Computed values

Crystal & Space group & Case & Theory & Remark & Result \\
\hline
Cu$_{2}$HfSe$_{3}$ & P-1 & P$_{Se}$ defect (next to 3 Cu and 3 Hf), 1/12 substitution & r2SCAN+rVV10 & - & substitutional energy 0.97 eV \\
Hf$_{6}$PdCu & C2/m & Cd$_{Cu}$ defect, 1/4 substitution & PBEsol & - & D(E) averaged from about 0.4 eV below to about 0.4 eV above E$_{F}$ 0.833 states/eV per atom \\
trigonal Se & P3121 & Ag substituting for Se, 11.1% Ag & r2SCAN+D3(BJ) & - & unit cell dimension c 5.005 Å; average bond length at the dopant site (2 nearest neighbors) 2.620 Å; ΔV/V (per-atom volumes) -8.561 % \\
Fe$_{2}$GeO$_{5}$(010) surface & Cmcm & slab thickness = 9.8 Å & PBEsol & - & D(E) averaged from about 0.2 eV below to about 0.2 eV above E$_{F}$ 0.520 states/eV per atom; degree of spin polarisation around E$_{F}$ -34.10 %; maximum site-projected spin moment 3.425 μB \\
ordered Hg$_{0.4}$Zn$_{0.6}$Se$_{0.6}$Te$_{0.4}$ & Cm & Fe$_{Zn}$ defect (site 1 of 3), 1/9 substitution & GAM & doubtful: it includes the strain energy of another functional's geometry & substitutional energy 1.37 eV \\
TaMo$_{2}$CN$_{2}$(11-20) surface & P-6m2 & slab thickness = 7.2 Å & HSE06 & - & computed band gap E$_{g}$ 0.00 eV \\
MgHgTe2 & P3m1 & (11-20) surface, 6.9 Å film & HSE06 & - & computed band gap E$_{g}$ 2.35 eV \\
V$_{7}$W$_{2}$Mo$_{2}$(100) surface & C2/m & slab thickness = 5.4 Å & HSE06 & doubtful: it includes the strain energy of another functional's geometry & E$_{surf}$ 3.34 J m-2 \\
Sc$_{5}$PSe$_{4}$ & I4/m & Br$_{Se}$ defect, 1/12 substitution & HSE06 & - & D(E) averaged from about 0.4 eV below to about 0.4 eV above E$_{F}$ 0.314 states/eV per atom \\
ordered W$_{0.2}$Mo$_{0.8}$N & P-6m2 & neutral V$_{Mo}$ defect (site 1 of 2), 40-site supercell, all Δμ = 0 relative to the elemental phases & optB86b-vdW & doubtful: it includes the strain energy of another functional's geometry & energy of formation 0.00 eV \\
TlGeF$_{2}$Br & P2$_{1}$/m & nanosheet, 2 ML & HISS+SOC & doubtful: the cell may not be fully relaxed & computed smallest valence-to-conduction band gap at the same k-point 3.663 eV \\
TlHfS$_{2}$Cl & P2$_{1}$/m & - & LDA & - & computed band gap E$_{g}$ 1.31 eV \\